Within r²SCAN with HSE06 band edges, a Mg self-interstitial (Mg(i)) in calcium titanate-type MgAl2O4 (growth conditions most conducive to defect formation) (remark: further charges may be stable) is found to have a formation energy E_f of the defect with charge +2 for a Fermi level at the top of the valence band of -2.32 eV.